r2SCAN gives the Ni₂InTe(010) surface [Pbcm] (10.2 Å film) a mean distance to the nearest neighbour of 2.543 Å, a distance between the film's outermost nuclei of 9.287 Å and a shortest distance between two atoms of 2.471 Å.

r2SCAN predicts that the Ni₂AuIn₂(101) surface [P4/mbm] (12.0 Å film) has a mean distance to the nearest neighbour of 2.542 Å, a distance between the film's outermost nuclei of 11.39 Å and a shortest distance between two atoms of 2.399 Å.

r2SCAN gives the (001) surface of In2O3 [C2/m] (6.6 Å film) a mean distance to the nearest neighbour of 2.149 Å, a distance between the film's outermost nuclei of 4.458 Å and a shortest distance between two atoms of 2.101 Å.

r2SCAN predicts that the NbIr₂(101) surface [I4₁/amd] (7.7 Å film) has a mean distance to the nearest neighbour of 2.620 Å, a distance between the film's outermost nuclei of 6.800 Å and a shortest distance between two atoms of 2.549 Å.

PBEsol gives the NbRu₃Co₂Al₄(110) surface [P4mm] (8.5 Å film) a mean distance to the nearest neighbour of 2.493 Å, a distance between the film's outermost nuclei of 6.692 Å and a shortest distance between two atoms of 2.386 Å.

r2SCAN gives the (110) surface of IrRhGe4 [I41/amd] (4.2 Å film) a mean distance to the nearest neighbour of 2.465 Å, a distance between the film's outermost nuclei of 2.225 Å and a shortest distance between two atoms of 2.426 Å.

r2SCAN predicts that the Ti₂Te₃(100) surface [C2/m] (18.0 Å film) has a mean distance to the nearest neighbour of 2.743 Å, a distance between the film's outermost nuclei of 16.10 Å and a shortest distance between two atoms of 2.643 Å.

r2SCAN predicts that the Nb₅Pt₄Cu(110) surface [P4/mmm] (3.9 Å film) has a mean distance to the nearest neighbour of 2.651 Å, a distance between the film's outermost nuclei of 1.871 Å and a shortest distance between two atoms of 2.416 Å.

r2SCAN gives the TaMo(010) surface [C2/m] (4.5 Å film) a mean distance to the nearest neighbour of 2.582 Å, a distance between the film's outermost nuclei of 2.160 Å and a shortest distance between two atoms of 2.510 Å.

r2SCAN gives the Ca₄AuSnN₂(110) surface [Amm2] (7.1 Å film) a mean distance to the nearest neighbour of 2.366 Å, a distance between the film's outermost nuclei of 6.011 Å and a shortest distance between two atoms of 2.028 Å.

r2SCAN predicts that the Zr₂CoGa(010) surface [P2₁/m] (7.5 Å film) has a mean distance to the nearest neighbour of 2.471 Å, a distance between the film's outermost nuclei of 6.063 Å and a shortest distance between two atoms of 2.407 Å.

HSE06 gives the (010) surface of GaAl2AsSb2 [Cm] (8.5 Å film) a mean distance to the nearest neighbour of 2.514 Å, a distance between the film's outermost nuclei of 7.048 Å and a shortest distance between two atoms of 2.425 Å.

HSE06 predicts that the LiLuTe₂(112̄0) surface [R3̄m] (6.3 Å film) has a mean distance to the nearest neighbour of 2.883 Å, a distance between the film's outermost nuclei of 4.459 Å and a shortest distance between two atoms of 2.813 Å.

PBEsol gives the YS₂(001) surface [P2₁/c] (3.9 Å film) a mean distance to the nearest neighbour of 2.444 Å, a distance between the film's outermost nuclei of 2.993 Å and a shortest distance between two atoms of 2.135 Å.

r2SCAN predicts that the (001) surface of TlNiO3 [Pnma] (10.4 Å film) has a mean distance to the nearest neighbour of 1.965 Å, a distance between the film's outermost nuclei of 9.658 Å and a shortest distance between two atoms of 1.850 Å.

HSE06 predicts that the CdSiN₂(110) surface [I4̄2d] (16.9 Å film) has a mean distance to the nearest neighbour of 1.849 Å, a distance between the film's outermost nuclei of 15.92 Å and a shortest distance between two atoms of 1.640 Å.

HSE06 gives the BaSrCrO₄(010) surface [P2₁/m] (8.7 Å film) a mean distance to the nearest neighbour of 1.974 Å, a distance between the film's outermost nuclei of 8.146 Å and a shortest distance between two atoms of 1.724 Å.

r2SCAN predicts that the VCr(111) surface [Fd3̄m] (6.6 Å film) has a mean distance to the nearest neighbour of 2.320 Å, a distance between the film's outermost nuclei of 5.212 Å and a shortest distance between two atoms of 2.191 Å.

r2SCAN predicts that the Ti₃Ru₂Pt(101) surface [P4/mmm] (8.8 Å film) has a mean distance to the nearest neighbour of 2.549 Å, a distance between the film's outermost nuclei of 7.528 Å and a shortest distance between two atoms of 2.404 Å.

r2SCAN predicts that the Hf₂PtGe₂(010) surface [C2/m] (6.1 Å film) has a mean distance to the nearest neighbour of 2.622 Å, a distance between the film's outermost nuclei of 5.002 Å and a shortest distance between two atoms of 2.372 Å.

r2SCAN predicts that the Zr₄C₃P(112̄0) surface [R3̄m] (8.4 Å film) has a mean distance to the nearest neighbour of 2.289 Å, a distance between the film's outermost nuclei of 7.702 Å and a shortest distance between two atoms of 2.169 Å.

r2SCAN predicts that the Ti₂RuCoSi₂(100) surface [Pmn2₁] (7.6 Å film) has a mean distance to the nearest neighbour of 2.341 Å, a distance between the film's outermost nuclei of 6.193 Å and a shortest distance between two atoms of 2.167 Å.

r2SCAN predicts that the Mg₃Sc₄Rh(110) surface [P4/mmm] (11.5 Å film) has a mean distance to the nearest neighbour of 2.952 Å, a distance between the film's outermost nuclei of 9.279 Å and a shortest distance between two atoms of 2.577 Å.

HSE06 gives the KIrS₂(112̄0) surface [P3̄m1] (11.0 Å film) a mean distance to the nearest neighbour of 2.514 Å, a distance between the film's outermost nuclei of 10.53 Å and a shortest distance between two atoms of 2.244 Å.

HSE06 predicts that the CaMnF₆(001) surface [Fm3̄m] (8.1 Å film) has a mean distance to the nearest neighbour of 1.848 Å, a distance between the film's outermost nuclei of 7.827 Å and a shortest distance between two atoms of 1.729 Å.

r2SCAN gives the HfRhCuZn(110) surface [F4̄3m] (4.4 Å film) a mean distance to the nearest neighbour of 2.549 Å, a distance between the film's outermost nuclei of 2.205 Å and a shortest distance between two atoms of 2.489 Å.

r2SCAN predicts that the Pd₂GeSi(110) surface [P4mm] (19.3 Å film) has a mean distance to the nearest neighbour of 2.481 Å, a distance between the film's outermost nuclei of 17.34 Å and a shortest distance between two atoms of 2.400 Å.

r2SCAN gives the (100) surface of TaWN [P4/nmm] (6.1 Å film) a mean distance to the nearest neighbour of 2.094 Å, a distance between the film's outermost nuclei of 4.601 Å and a shortest distance between two atoms of 1.990 Å.

r2SCAN gives the V₇Sn(100) surface [I4/mmm] (10.6 Å film) a mean distance to the nearest neighbour of 2.493 Å, a distance between the film's outermost nuclei of 9.481 Å and a shortest distance between two atoms of 2.397 Å.

PBEsol gives the NaClF₂(101̄0) surface [R3̄m] (5.4 Å film) a mean distance to the nearest neighbour of 1.927 Å, a distance between the film's outermost nuclei of 6.110 Å and a shortest distance between two atoms of 1.747 Å.

r2SCAN gives the (110) surface of BaCd2 [Imma] (8.8 Å film) a mean distance to the nearest neighbour of 3.123 Å, a distance between the film's outermost nuclei of 7.795 Å and a shortest distance between two atoms of 2.929 Å.

r2SCAN gives the V₆Mo(100) surface [C2/m] (17.8 Å film) a mean distance to the nearest neighbour of 2.504 Å, a distance between the film's outermost nuclei of 16.50 Å and a shortest distance between two atoms of 2.273 Å.